At the r²SCAN+rVV10 level, isopropoxodimethylaluminium adsorbed on a-Si₃N₄ with 4.3 NH₂/nm² and 4.3 NH/nm² (1.16 nm² cell) (remark: one patch of a glass that a learned potential made; the slab has a lower form) shows a supercell dipole moment change due to adsorption, positive when the positive end points to the vacuum of -0.45 e Å, an adsorption-energy ZPE correction of 0.11 eV and a harmonic adsorption entropy at 250 °C and 1 bar of -234 J/(mol K).
At the r²SCAN+rVV10 level, dicarbonyl(cyclopentadienyl)(ethyl)ruthenium adsorbed on methylated amorphous SiO2 (a model of SiOCH), with 2.8 Si-CH3 and 1.4 OH per nm² (1.45 nm² cell) (remark: one patch of a glass that a learned potential made; the slab may have a lower form) shows a supercell dipole moment change due to adsorption, positive when the positive end points to the vacuum of 0.17 e Å, an adsorption-energy ZPE correction of 0.04 eV and a harmonic adsorption entropy at 250 °C and 1 bar of -200 J/(mol K).
At the r²SCAN+rVV10 level, butanoic acid adsorbed on clean (0001) facet of Ru (1.01 nm² cell) shows a supercell dipole moment change due to adsorption, positive when the positive end points to the vacuum of 0.58 e Å, an adsorption-induced change in work function, ΔW of -1.04 eV, an adsorption-energy ZPE correction of -0.01 eV and a harmonic adsorption entropy at 250 °C and 1 bar of -175 J/(mol K).
At the r²SCAN+rVV10 level, HfI4 adsorbed on clean (110) facet of Mo (1.12 nm² cell) shows a supercell dipole moment change due to adsorption, positive when the positive end points to the vacuum of 0.53 e Å, an adsorption-induced change in work function, ΔW of -0.91 eV, an adsorption-energy ZPE correction of 0.01 eV and a harmonic adsorption entropy at 250 °C and 1 bar of -190 J/(mol K).
At the r²SCAN+rVV10 level, SiH3Cl adsorbed on a-Al₂O₃ (7.2 OH/nm²) (1.11 nm² cell) (remark: includes a surface proton's move; one patch of a glass that a learned potential made; the slab has a lower form) shows a supercell dipole moment change due to adsorption, positive when the positive end points to the vacuum of -0.16 e Å, an adsorption-energy ZPE correction of 0.11 eV and a harmonic adsorption entropy at 250 °C and 1 bar of -168 J/(mol K).
According to r²SCAN+rVV10, (1-ethyl-1,4-cyclohexadiene)(ethylbenzene)ruthenium adsorbed on AlN(0001) with 3/4 ML NH₂ and 1/4 ML NH₃ on the top-layer Al atoms (1.00 nm² cell) (remark: crowded by its periodic images; the polar slab has an unscreened field) has a supercell dipole moment change due to adsorption, positive when the positive end points to the vacuum of -0.02 e Å, an adsorption-energy ZPE correction of 0.01 eV and a harmonic adsorption entropy at 250 °C and 1 bar of -197 J/(mol K).
At the r²SCAN+rVV10 level, MoF6 adsorbed on clean (111) facet of Cu (0.88 nm² cell) shows a supercell dipole moment change due to adsorption, positive when the positive end points to the vacuum of -0.48 e Å, an adsorption-induced change in work function, ΔW of 1.00 eV, an adsorption-energy ZPE correction of -0.03 eV and a harmonic adsorption entropy at 250 °C and 1 bar of -143 J/(mol K).
At the r²SCAN+rVV10 level, 1,2,4-triazole adsorbed on clean (110) facet of W (1.13 nm² cell) shows a supercell dipole moment change due to adsorption, positive when the positive end points to the vacuum of 0.44 e Å, an adsorption-induced change in work function, ΔW of -0.71 eV, an adsorption-energy ZPE correction of -0.05 eV and a harmonic adsorption entropy at 250 °C and 1 bar of -201 J/(mol K).
According to r²SCAN+rVV10, H2 adsorbed on a full inhibitor layer of acetic acid (bound by AcOH + OH* → C2H3O2* + H2O; 6.7 per nm²) on a-HfO₂ (6.7 OH/nm²) (1.19 nm² cell) (remark: one patch of a glass that a learned potential made) has a supercell dipole moment change due to adsorption, positive when the positive end points to the vacuum of -0.01 e Å, an adsorption-energy ZPE correction of 0.05 eV and a harmonic adsorption entropy at 250 °C and 1 bar of -68 J/(mol K).